First-principles data

A silicon substitutional on phosphorus in Al3InP4 (P-43m) was studied in r2SCAN, against HSE06's band edges, where its donor transition level below the conduction band minimum equals 2.22 eV, its acceptor transition level relative to the valence band maximum equals 0.77 eV and its energy separation between the deepest defect level and the nearest band edge equals 0.77 eV.
The (114) surface of Pd4Au3Al (I4/mmm) was studied in RPBE (remark: on (114), next to Al and Pd, at a higher saddle than the lowest, with the bond at 1.49 Å), where its O2 dissociation TS energy (RPBE) equals -0.31 eV.
The (110) surface of Pb2ZrTiO6 (P4mm) was studied in DFT-r2SCAN, where its specific surface energy equals 0.94 J m⁻².
Within r2SCAN+rVV10, Bi3Nd (I4/mmm) is found to have a formation energy of -0.52 eV atom⁻¹.
the CrMgO4 (105) surface (I41/a) (spin polarisation off) was studied in DFT-r2SCAN (remark: perhaps lowered by a distortion), where its specific surface energy equals 0.29 J m⁻².
Within DFT-r2SCAN, GaInAg2O4 (P-3m1) is found to have a formation energy of -1.28 eV atom⁻¹.
Within DFT-r2SCAN, the Sn3Rh2 (10-10) surface (P63/mmc) is found to have a workfunction of 4.37 eV.
Within r2SCAN+D4, Ir2La4Br (R-3m) is found to have a formation energy of -1.06 eV atom⁻¹.
Ca3Si2As4 (P21/c) was studied in DFT-HSE06, where its magnetization M equals 0.00 μB per atom.
Within Slack's formula on r2SCAN+rVV10's elastic constants, pyrite-type ZnSe2 (Pa-3) is found to have a κ_lat at 300 K from Slack's equation of 2.9 W/m-K.
SnPb3Ni4 (Pmmn) was studied in DFT-r2SCAN, where its magnetization M equals 0.00 μB per atom.
Within r2SCAN+rVV10, the Bi2AuNi (10-10) surface (P-3m1) (spin polarisation off) is found to have a workfunction of 4.27 eV.
Lu4N2S3 (C2/m) was studied in DFT-r2SCAN, where its magnetization M equals 0.00 μB per atom.
chalcopyrite GaAgS2 was studied in DFT-PBEsol, where its magnetization M equals 0.00 μB per atom.
CrNi2Se4 (Imma) was studied in DFT-r2SCAN, where its maximum local moment m_max equals 2.75 Bohr magnetons, its saturation magnetisation μ_0M_s equals 0.21 T, its absolute value of the spin polarization at EF equals 56 % and its energy by which FM order is favored over the best competing order equals 18 meV per magnetic atom.
Within r2SCAN+rVV10, Sb4S3 (R-3m) is found to have a cell volume per atom of 26.4 Å³ per atom.
Within r2SCAN+D4, Bi2Ge3Se6 (R3m) is found to have a magnetization M of 0.00 μB per atom.
Within DFT-r2SCAN, Co5Mn6Ge (Imm2) is found to have a D_calc of 8.02 g/cm³, a formation energy with respect to competing phases of 39 meV atom⁻¹, an atomization energy per atom of 4.10 eV atom⁻¹ and a density of states at the Fermi energy of 0.38 per eV per atom.
Y2CaSe4 (P2/m) was studied in DFT-r2SCAN, where its magnetization M equals 0.00 μB per atom.
Within DFT-HSE06, Mo8RhSc15O48 (Fmm2) is found to have a computed Eg of 2.38 eV.
Within DFT-r2SCAN, Nb5Al2C3 (R-3m) is found to have a D_calc of 6.63 g/cm³, a formation energy with respect to competing phases of 1 meV atom⁻¹, an atomization energy per atom of 6.84 eV atom⁻¹ and a density of states at the Fermi energy of 0.29 per eV per atom.
Within DFT-HSE06, SnZnNa2Se4 (I-4) is found to have a magnetization M of 0.00 μB per atom.
Ag2GeTe2S (Cmc21) was studied in DFT-r2SCAN, where its cell volume per atom equals 28.0 Å³ per atom.
Within r2SCAN+rVV10, ReMo3Sb4O4F36 (P1) is found to have a formation energy of -2.50 eV atom⁻¹.
AlZr3C (Cmcm) was studied in DFT-PBEsol, where its cell volume per atom equals 17.7 Å³ per atom.
Within HSEsol, In4Sb3As (I-42m) is found to have a cell volume per atom of 32.3 Å³ per atom.
the Ga2Co15Y2 (01-15) surface (R-3m) was studied in DFT-r2SCAN, where its specific surface energy equals 2.05 J m⁻².
Within DFT-r2SCAN, the (001) surface of BaSbSe2F (P-1) (remark: on (001), nearest to Sb and Se) is found to have a kinetic barrier to dissociative adsorption of H2 gas with the r2SCAN meta-GGA of 1.253 eV, a r²SCAN co-adsorption energy of adjacent H2 fragments of 1.12 eV and an ETS for H2 dissociation in r2SCAN of 1.25 eV.
Interstitial Ne in Y4CoGa12 (Im-3m) was studied in DFT-r2SCAN (remark: with one Ga atom pushed out of its site, with the framework broken), where its binding energy for single-Ne insertion equals -3.66 eV.
Within r2SCAN+rVV10, the SiO2 (20-1) surface (Cm) (remark: from the mean of two faces 0.6 eV apart) is found to have a semi-local DFT electron affinity (EA) of 2.73 eV and a semilocal IP of 9.03 eV. Experimentally, SiO2 (amorphous) has an electron affinity of 0.9 eV (298 K) and an ionisation energy of 9.4 eV.
Within an optimally tuned hybrid with spin-orbit coupling, Ag3CsSe2 (C2/m) is found to have a computed Eg of 1.19 eV.
VTi4Ge3 (P-31m) was studied in DFT-PBEsol, where its cell volume per atom equals 15.2 Å³ per atom.